First-principles data

Within GGA-PBEsol, Co3Si (P63/mmc) (-3% uniaxial strain along [1-100]) is found to have an average DOS within approximately ±0.2 eV of the Fermi level of 1.117 states/eV per atom, an energy relative to the unstrained structure of 11.47 meV atom⁻¹ and a uniaxial stress (+ tensile, − compressive) of -12.28 GPa. Within N12, MoCr4V2Ta (Pmmm, No. 47) is found to have an average DOS within approximately ±0.2 eV of the Fermi level of 0.687 states/eV per atom. cesium lead bromide (CsPbBr3) (P4/mbm, No. 127) (biaxially strained by +2.4% in the (001) plane) was studied in BEEF-vdW (remark: doubtful: the result may have an error that comes from the set-up or the analysis), where its effective mass of electrons equals 0.28 mₑ. Within LDA, CdI2-type magnesium iodide (remark: without LO-TO splitting) is found to have a highest-frequency Γ mode without LO–TO splitting of 270 cm-1. ruthenium tetroxide (RuO4) (C2/c, No. 15) (at a pressure of 2 GPa) was studied in SCAN, where its calculated minimum direct band gap equals 2.807 eV. GeCl3 (R-3, No. 148) (at a pressure of 4 GPa) was studied in rev-vdW-DF2, where its V/N equals 23.9 Å3/atom. LaRbSe2 (R-3m, No. 166) was studied in SCAN, where its calculated minimum direct band gap equals 2.941 eV. AlCu4Y5 (P4/mmm, No. 123) was studied in GGA-PBEsol, where its average DOS within approximately ±0.2 eV of the Fermi level equals 0.601 states/eV per atom, its modulus of rigidity (Hill average) equals 38.41 GPa, its aggregate Young's modulus Y (VRH) equals 98.54 GPa, its elastic constant C11 equals 119.0 GPa, its elastic constant C12 equals 51.53 GPa and its elastic constant C13 equals 56.45 GPa.